{"compound": "bare Rh(111)", "system": "Al atom (in C4H10AlO; bonded to O and C, and to 2 Rh of the surface) of reacted AlMe2(OiPr) (split into C4H10AlO (on Rh) and CH3 (on Rh)), coverage 1.01 per nm²", "method": "RPBE ΔSCF on r²SCAN+rVV10 geometries", "remark": "not checked against measurements; other products may be lower", "core-level Al 2p3/2 binding-energy shift (relative to Al bonded to O and 2 C in gaseous AlMe2(OiPr), after adding the adsorbate-free surface's work function) [eV]": -1.97}
{"compound": "amorphous In-Ga-Zn oxide (In:Ga:Zn = 1:3:2)", "system": "O atom (bonded to 2 In and 1 Ga; 2.78 Å from the defect) at an O vacancy holding one H (charge +1; as H on metal; the missing O was bonded to 1 In, 1 Ga and 1 Zn; nearest metals Zn at 1.7 Å, Ga at 2.0 Å, In at 2.6 Å, Ga at 3.1 Å and Ga at 3.2 Å)", "method": "r²SCAN", "remark": "not checked against measurements; a learned potential made the glass; without the cell's charged background, about 0.2 eV higher per unit of positive charge; with the core hole its sign may differ", "initial-state O 1s binding-energy shift (relative to its element's mean in the defect-free film) [eV]": -0.46, "initial-state O 1s binding-energy shift (relative to the same atom without the defect) [eV]": 0.02}
{"compound": "a-In-Zn-O (cation ratio In:Zn = 1:3)", "system": "Zn atom (neighbours O at 1.94, 1.94, 2.00 and 2.14 Å; nearest metal Zn at 2.90 Å; 3.81 Å from the defect) at interstitial H (charge +1; as a hydroxyl; nearest metals Zn at 2.3 Å, Zn at 2.4 Å, Zn at 2.4 Å, Zn at 2.6 Å and Zn at 2.6 Å)", "method": "HSE06 on r²SCAN geometries", "remark": "such values missed their lab check; a learned potential made the glass", "quadrupole coupling C_Q of ⁶⁷Zn [MHz]": 38.5, "field-gradient asymmetry η": 0.46}
{"compound": "gaseous CH2CCHCCH", "system": "10 Pa in 100 Pa of N2", "method": "unimolecular rate theory on PBE0-D3(BJ)", "remark": "the same calculation in ωB97M-V missed its lab check on main-group rates; faster routes may be missing", "log10 of an upper bound on the total one-step unimolecular decomposition rate in s⁻¹ (100 °C)": -29.1, "log10 of an upper bound on the total one-step unimolecular decomposition rate in s⁻¹ (200 °C)": -19.4, "log10 of an upper bound on the total one-step unimolecular decomposition rate in s⁻¹ (300 °C)": -13.1, "log10 of an upper bound on the total one-step unimolecular decomposition rate in s⁻¹ (400 °C)": -8.7, "temperature at which an upper bound on the total one-step unimolecular decomposition rate reaches 0.01 s⁻¹ [°C]": 640}
{"compound": "SiO2 on Si0.75Ge0.25(001) coherently strained to Si", "system": "Si dangling bond (backed by two Si and one Ge, a model of the Pb1 centre) near the interface, 1.0 Å into the Si0.75Ge0.25 from interface 1, total charge +1, reaction: Si-H + H in a bond of the channel → bare Si + H2", "method": "r²SCAN + harmonic transition-state theory", "remark": "one path at one site in one model; an end point may not be fully relaxed; the reactants have a lower arrangement; only H's modes are counted; no tunnelling; the same calculation in HSE06 missed its lab check", "kinetic isotope effect on the forward rate, hydrogen over deuterium (at 125 °C)": 2.0, "kinetic isotope effect on the forward rate, hydrogen over deuterium (at 400 °C)": 1.7}
{"compound": "gaseous Co(CO)2(NO)(N2)", "system": "name: dicarbonyl(dinitrogen)(nitrosyl)cobalt", "method": "binary-encounter-Bethe (BEB) theory on Hartree-Fock orbitals with an ωB97M-V threshold", "remark": "not checked against measurements; its ionization threshold is unsure; Hartree-Fock's electronic state may differ from DFT's; spin-contaminated", "total electron-impact ionization cross section at 50 eV [Å²]": 10.3, "total electron-impact ionization cross section at 70 eV [Å²]": 11.9, "total electron-impact ionization cross section at 100 eV [Å²]": 12.6, "total electron-impact ionization cross section at 200 eV [Å²]": 11.4, "total electron-impact ionization cross section at 500 eV [Å²]": 7.53, "total electron-impact ionization cross section at 1000 eV [Å²]": 4.80}
{"compound": "an isolated pair of neutral Sc and Cs atoms", "system": "lowest electronic state found, head-on collision, by centre-of-mass energy", "method": "scalar-relativistic MP2", "remark": "not checked against measurements", "distance of closest approach (at 1 eV) [Å]": 2.699, "distance of closest approach (at 3 eV) [Å]": 2.218, "distance of closest approach (at 10 eV) [Å]": 1.848, "distance of closest approach (at 30 eV) [Å]": 1.521, "distance of closest approach (at 100 eV) [Å]": 1.171, "distance of closest approach (at 300 eV) [Å]": 0.882}
{"compound": "gas-phase reaction Al(EtCp)(CH3)2 → Al(CH3)2 + EtCp", "method": "CCSD(T)//PBE0-D3(BJ)", "remark": "not checked against measurements", "reaction enthalpy at 298 K [kJ/mol]": 328.5}